Computed values

Crystal  Symmetry  Case  Method  Remark  Result
Ti2ZrMoSeS7  #8  -  r2SCAN+rVV10  -  total magnetic moment per atom 0.17 Bohr magnetons per atom
InGaS2Se  #36  ultrathin sheet, 1-layer-thick film  r2SCAN+D3(BJ)  -  ionization potential (IP) 6.89 eV
Mn-Au-Zn compound MnAu2Zn  #225  (110) slab, 4.4 Å slab  r2SCAN+rVV10  -  surface energy 1.25 J m⁻²
HfTa2Nb2C5  C2/m  (010) surface, 9.0 Å film  PBEsol  -  vacuum work function 3.58 eV
GaSi3Sn4Bi4  #8  -  r2SCAN  -  E_f 0.39 eV per atom
Rh2NiZn4  I4/mmm  Au substituting for Zn, 1 in 16  HSE06  doubtful: it includes the strain energy of another functional's geometry  substitution energy E_sub 1.32 eV
Zr4TiZn  P4/mmm  -  r2SCAN  -  density of states within about 0.2 eV of the Fermi energy 1.230 states/eV per atom
Cd5HgSe6 (cadmium mercury selenide)  #8  I atom occupying a Se lattice site (ISe) (site 4 of 6), 1 in every 18 substituted  r2SCAN+rVV10  doubtful: it includes the strain energy of another functional's geometry  substitution energy E_sub 0.80 eV
hexagonal Laves phase Be2Re  -  (10-10) slab, 7.5 Å slab  r2SCAN  -  density of states within about 0.2 eV of the Fermi energy 0.483 states/eV per atom
Ba2MgSO6  Fm-3m  (110) surface, 11.0 Å film  HSE06@PBE  -  electron affinity (EA) 3.22 eV
ScCu2InO4 (scandium copper indium oxide)  #12  Ni atom occupying a Cu lattice site (NiCu) (site 2 of 3), 1 in every 8 substituted  HSE06  -  theoretical largest gap near E_F 2.030 eV; theoretical HOMO-LUMO gap 2.030 eV; net magnetic moment of the simulation cell (spin only) 1 μ_B; maximum local spin moment 1.012 μ_B
Ga4Al4As7Sb  #8  neutral Al vacancy (VAl) (site 4 of 4), supercell of 32 atoms  r2SCAN+rVV10  -  net magnetic moment of the simulation cell (spin only) 1.087 μ_B; maximum local spin moment 0.283 μ_B
NaLa2TlSe4 (sodium lanthanum thallium selenide)  #10  -  PBEsol  -  K_0 38 GPa
MnRh2Ga  Fm-3m  (110) surface, 10.6 Å film  N12  doubtful: it includes the strain energy of another functional's geometry  surface energy 2.15 J m⁻²
TiNbW2N4 (titanium niobium tungsten nitride)  #38  C atom occupying a N lattice site (CN) (next to 2 Nb, 1 Ti and 3 W), 1 in every 12 substituted  r2SCAN  -  density of states within about 0.4 eV of the Fermi energy 0.179 states/eV per atom
Ta-Mo compound Ta2Mo  #129  -  r2SCAN  -  theoretical electronic band gap 0.00 eV
Pd-In-Sn compound Pd3InSn  #12  (100) slab, 14.6 Å slab  r2SCAN  -  mean nearest-neighbor separation 2.674 angstrom; film thickness t from the outermost nuclear positions 12.95 angstrom; shortest nearest-neighbor distance 2.615 angstrom
RuIrCu2Al8  P422  neutral Cu vacancy (next to 8 Al and 2 Ir), 48-atom cell  PBEsol  -  density of states within about 0.4 eV of the Fermi energy 0.443 states/eV per atom
In2Ga2BAs5  #119  (100) slab, 4.0 Å slab  r2SCAN+D3(BJ)  -  surface energy 0.61 J m⁻²
LaMn2SiN  #63  -  PBEsol+DMFT  not the ground state  theoretical electronic band gap 0.00 eV
Hf2Ge (hafnium germanide)  #140  Be atom occupying a Ge lattice site (BeGe), 12.5% Be doping  r2SCAN+SOC  -  density of states within about 0.4 eV of the Fermi energy 0.546 states/eV per atom
ceria (CeO2)  #225  C atom occupying an O lattice site (CO), 2.5% C doping  HSE06  -  theoretical HOMO-LUMO gap 1.504 eV; net magnetic moment of the simulation cell (spin only) 2 μ_B; maximum local spin moment 0.726 μ_B
Al2InSi3C3N3  #157  -  r2SCAN  -  electron effective mass m* 0.37 m_e
In6GaBi  P4/mmm  Mg substituting for In (next to 4 Ga and 8 In), 1 in 24  HSE06  -  density of states within about 0.4 eV of the Fermi energy 0.383 states/eV per atom
FeAl6Ge2 (iron aluminum germanide)  #189  -  r2SCAN+rVV10  -  atomic volume 15.7 Å³ per atom
Hf4Se (hafnium selenide)  -  (100)-oriented film, roughly 8 Å in thickness, outermost Hf sites occupied by Ti  PBEsol  -  density of states within about 0.2 eV of the Fermi energy 1.087 states/eV per atom; electron spin polarization in an energy window around E_F -11.07 %
Ir-Rh-Co compound Ir3Rh5Co8  #156  Cu atom occupying a Co lattice site (CuCo) (site 8 of 8), 4.17% Cu doping  r2SCAN+rVV10  -  density of states within about 0.4 eV of the Fermi energy 0.957 states/eV per atom; electron spin polarization in an energy window around E_F -28.22 %; net magnetic moment of the simulation cell (spin only) 50.3 μ_B; maximum local spin moment 2.132 μ_B
Pb6S2SeTe3  C2/m  -  M08-HX  -  theoretical largest gap near E_F 3.655 eV; theoretical HOMO-LUMO gap 3.655 eV
SrScPd2Al  I-4m2  -  MACE-MPA-0 (machine-learned potential)  -  atomic volume 22.1 Å³ per atom
Ru-Ni compound RuNi4  #87  (110) slab, 11.9 Å slab  PBEsol  -  surface energy 2.83 J m⁻²
GdNi4As2 (gadolinium nickel arsenide)  #136  (001) slab, 9.3 Å slab  HSE12s  -  total magnetic moment per atom 1.54 Bohr magnetons per atom
rhombohedral zinc germanate  -  Bi atom occupying a Ge lattice site (BiGe), 1 in every 6 substituted  LDA  -  net magnetic moment of the simulation cell (spin only) 0.925 μ_B; maximum local spin moment 0.219 μ_B